Computed values

amorphous In-Ga-Zn oxide (In:Ga:Zn = 1:3:2), O atom (bonded to 3 Ga; 2.62 Å from the defect) at an O vacancy holding one H (charge +1; as H on metal; the missing O was bonded to 3 Ga; nearest metals Ga at 1.7 Å, Ga at 2.0 Å, Ga at 2.2 Å, Ga at 3.5 Å and Ga at 3.5 Å) by LAK on r²SCAN geometries (remark: such values missed their lab check; a learned potential made the glass) -> ¹⁷O NMR quadrupolar coupling parameter C_Q 4.27 MHz
copper (Cu) (Fm-3m), migration of the O interstitial, at the top of the highest barrier on the 3D diffusion pathway, 4 Cu neighboring O by r²SCAN (remark: rough, from a coarse k-mesh) -> defect relaxation volume 13.5 Å³
gas-phase bond fission of CF3NO yielding CF2NO + F, parent molecule: trifluoronitrosomethane by CCSD(T)//ωB97X-D3(BJ) (remark: not checked against measurements) -> 0 K bond dissociation energy 4.42 eV
the gas-phase dissociative electron attachment e⁻ + InF(NH2)2 → In(NH2)2⁻ + F by PBE0-D3(BJ)//ωB97X-D3(BJ) (remark: not checked against measurements) -> thermochemical threshold at 0 K 3.03 eV